orthorhombic Co2Ga3Sc (Cmcm, No. 63); DFT-r2SCAN (remark: With all its spins parallel, the crystal lies 4.7 meV per spin above this order in r2SCAN, which is far less than in the model. So its spins don't follow the model, and none of these values can be relied on); mean spins with what they induce (Co): 0.47 μB
trigonal Br9Cs3LiMn2 (P-3m1, No. 164); DFT-r2SCAN; mean spins with what they induce (Mn): 4.49 μB
monoclinic Co2Ga3Y2 (C2/m, No. 12); DFT-r2SCAN (remark: With all its spins parallel, the crystal lies 20 meV per spin above this order in r2SCAN, which is far less than in the model. So its spins don't follow the model, and none of these values can be relied on); mean spins with what they induce (Co): 0.57 μB
triclinic FeLa2O6Pt (P-1, No. 2); r²SCAN+U; mean spins with what they induce (Fe): 4 μB
tetragonal CrFeV2 (P4/mmm, No. 123); DFT-r2SCAN; mean spins with what they induce (V): 1.62 μB; mean spins with what they induce (Cr): 1.78 μB; mean spins with what they induce (Fe): 2.03 μB
monoclinic B2CoCu2O6 (P2_1/c, No. 14); r²SCAN+U; mean spins with what they induce (Co): 3 μB
orthorhombic O6RbRuU (Imma, No. 74); DFT-r2SCAN; mean spins with what they induce (Ru): 2.46 μB
paramontroseite VO2 (Pnma); DFT-r2SCAN; mean spins with what they induce (V): 1 μB
monoclinic AgAs2MnO7 (C2, No. 5); r²SCAN+U; mean spins with what they induce (Mn): 4 μB
tetragonal Ac2BaMnS5 (I4/mcm, No. 140); r²SCAN+rVV10; mean spins with what they induce (Mn): 5 μB
trigonal As2EuLiPd2 (P-3m1, No. 164); r²SCAN+U; mean spins with what they induce (Eu): 7.07 μB
orthorhombic Cs2F6V (Cmcm, No. 63); r²SCAN+U; mean spins with what they induce (V): 1 μB